First-principles data

SevenNet-l3i5 (machine-learned potential) run on Mg2Pd4Sc3 (space group P-3m1, no. 164) (remark: without LO-TO splitting) finished: highest optical phonon frequency at Γ = 230 cm-1
PBEsol run on KCNSe (space group P21/c), (010) surface, 11.2 Å film finished: theoretical direct band gap = 3.696 eV
r2SCAN+D3(BJ)-ATM run on Ca2InO6Os (space group P21/c, no. 14), Ga_In, 1 in 4 (remark: not the ground state) finished: cell spin magnetic moment = 12 μB, maximum spin magnetic moment on a single atom = 1.608 μB
HSE06 run on CGe2 (space group I41/amd, no. 141), (110) surface, 7.4 Å film finished: work function Φ = 5.2 eV
HSE06 run on Al5GaInP7 (space group R3m, no. 160), P_Al× (site 3 of 5), 42-atom cell, from the pure elements (remark: doubtful: it includes the strain energy of another functional's geometry) finished: defect formation energy = 3.6 eV
vdW-DF-C09 run on IrNb2Si2 (space group C2/m, no. 12), Al_Si (next to 1 Ir, 7 Nb and 1 Si), 1 in 12 (remark: doubtful: it includes the strain energy of another functional's geometry) finished: energy of substitution = 0.8 eV
OFR2 run on Cr3Mn3RuV (space group Pmmm, no. 47) (remark: doubtful) finished: electronic density of states near the Fermi level (within about 0.4 eV) = 0.657 states/eV per atom, spin polarization near EF = 63.91 %, maximum spin magnetic moment on a single atom = 2.877 μB
BEEF-vdW run on MoTa5W4 (space group P4/mmm, no. 123), (110) surface, 9.1 Å film (remark: doubtful: it includes the strain energy of another functional's geometry) finished: surface energy = 3.0 J m-2
r2SCAN+D3(BJ) run on Cl2Lu2Pb (space group R-3m, no. 166) finished: V/N = 27 Å³/atom
optPBE-vdW run on Ti2V2ZnAlC2 (space group Imm2) finished: electronic density of states near the Fermi level (within about 0.4 eV) = 0.539 states/eV per atom
r²SCAN run on Al3As3GaP (space group Pmm2, no. 25), Hg_Ga, 1 in 4 finished: unit cell dimension a = 4.004 Å, unit-cell parameter b = 7.973 Å, c-axis length = 5.639 Å, ⟨dNN⟩ (dopant site, 4-fold coordination) = 2.574 Å, volume change per atom = 1.247 %
PBEsol+D3(BJ) run on As2In7Sb5 (space group P1, no. 1), S_As (site 2 of 2), 1 in 4 (remark: doubtful: it includes the strain energy of another functional's geometry) finished: energy of substitution = -0.4 eV